PBEsol on r²SCAN geometries predicts that Li interstitial migration in dimolybdenum carbide (Mo2C) (space group Pbcn, no. 60) (b > c > a) (remark: not checked against measurements) has a migration barrier in all three dimensions of 1.58 eV and a formation energy of the highest transition state for Li migration, referenced to bulk Li of 4.54 eV.
RPBE+D4 predicts that diffusion of the interstitial O in bulk CoSi2 (remark: the same calculation in r2SCAN missed its lab check) has a migration energy (Em) of 0.88 eV.